Simulation summary

PBEsol run on Mg2GeSiP4 in I-4 finished: calculated minimum direct energy gap = 1.293 eV
PBEsol run on rhombohedral potassium niobate in R3m, (0001) biaxial strain, ε = +2% finished: calculated minimum direct energy gap = 3.246 eV
r2SCAN+D3(BJ) run on Sb4Te4I3Cl in Cm finished: calculated minimum direct energy gap = 0.815 eV
CAM-B3LYP run on Cd5S4Te in P3m1 finished: calculated minimum direct energy gap = 3.235 eV; vs lab value: CdS0.8Te0.2 (alloy, wurtzite, P63mc): optical gap 2.0 eV (film, direct allowed transition, optical transmission)
HSE12s run on LuNaTe2 in R-3m finished: calculated minimum direct energy gap = 3.273 eV
HSE06 run on Nb2SrPb3O9 in P-3m1 finished: calculated minimum direct energy gap = 3.920 eV
DD-r2SCANH run on SrO2 in Immm, at 10 GPa finished: calculated minimum direct energy gap = 6.227 eV
sX-LDA run on Pt3Ti3GeSi2 in Imm2 finished: calculated minimum direct energy gap = 1.255 eV
GW (G₀W₀@r2SCAN) run on YInSc2N4 in P4mm finished: calculated minimum direct energy gap = 1.314 eV
r2SCAN run on Zn2BeCdO4 in I-42m finished: calculated minimum direct energy gap = 1.555 eV
HSE06 run on NaLiCdTiO4 in I-4, +3% biaxial strain in the (001) plane finished: calculated minimum direct energy gap = 5.321 eV
TM run on CaB2SiO6 in R-3 finished: calculated minimum direct energy gap = 6.112 eV
HISS+SOC run on In2Cd2Ag2TeSe5 in P1, lattice fixed to that of Ag2Zn2In2TeSe5 (remark: doubtful: this method may have relaxed the cell to another structure than the given one) finished: calculated minimum direct energy gap = 1.212 eV
PBEsol run on lanthanum orthoantimonate (LaSbO4) in C2/c, lattice fixed to that of LaBiO4 finished: calculated minimum direct energy gap = 2.074 eV
DD-r2SCANH run on monoclinic calcium carbide-III finished: calculated minimum direct energy gap = 4.986 eV
revM06 run on Sn2GeSi in P-4m2, (001) in-plane biaxial strain of -1.5%, no out-of-plane cell relaxation finished: calculated minimum direct energy gap = 2.080 eV